- Cs2CuPdI5 in P4/mmm: r²SCAN incompressibility 17 GPa
- tetragonal TiNiPd2 in P4/mmm, #123: r²SCAN density ρ 9.69 g/cm³, E_compound − E_competing phases 51 meV per atom, cohesive energy (E_coh) 4.93 eV atom⁻¹, DOS at E_F 0.26 per eV per atom
- hexagonal TiAl12 in P63/m, #176: r²SCAN incompressibility 94 GPa
- orthorhombic Zr6Al4N3 in Cmcm, #63: r²SCAN density ρ 5.69 g/cm³, E_compound − E_competing phases 77 meV per atom, cohesive energy (E_coh) 5.97 eV atom⁻¹, DOS at E_F 0.33 per eV per atom
- rhombohedral Y4BiSb3 in R-3m, #166: r²SCAN net spin moment 0.0 μB/atom
- TiGa2Ge in I4/mmm: r²SCAN modulus of rigidity 47 GPa, Young's modulus 124 GPa
- CaZrSiS2 in P4/nmm: r²SCAN density ρ 3.80 g/cm³, cohesive energy (E_coh) 5.29 eV atom⁻¹, DOS at E_F 0.086 per eV per atom
- tetragonal HgZn15Ge15Sb32Po in P-4, #81: HSEsol calculated band gap E_g 0.2 eV
- KTl3(SeO3)2 in C2/m, N on O's site: the study of a defect (r²SCAN, against HSE06's band edges, with one trapped carrier's self-interaction removed) formation energy of the defect with the Fermi level at mid-gap, under growth conditions that favour it 3.35 eV
- monoclinic sodium wolframate in C2/c, #15: r²SCAN weighted surface energy γ̄ (Wulff shape) 0.33 J m-2, relative area of the most exposed facet family in the Wulff construction 28 %, equilibrium morphology flatness 1.23, elongation of the equilibrium crystal habit 1.15, sphericity Ψ of the equilibrium particle shape 0.92, energy of formation of a 5 nm nanocrystal -2.262 eV atom⁻¹
- rhombohedral Ba6SrO7 in R-3, #148: r²SCAN ΔH_f -2.8 eV atom⁻¹
- LaCu3 in R-3m, (10-14) surface: r²SCAN+rVV10 work function φ 3.1 eV
- orthorhombic Li5ScS4 in Pmmn, #59: HSE06 calculated band gap E_g 4.4 eV
- orthorhombic Sr6Ce2O9 in Cmcm, #63: r²SCAN (remark: the magnetic order is undecided) net spin moment 0.1 μB/atom
- tetragonal BaAc7Sb5Te2Se in P4/mmm, #123: r²SCAN+rVV10 surface energy γ of the lowest-energy face in its most stable termination 0.47 J m-2, Φ (lowest-energy face, lowest-energy termination) 1.52 eV
- RbCu6O8 in Pmmm: r²SCAN incompressibility 53 GPa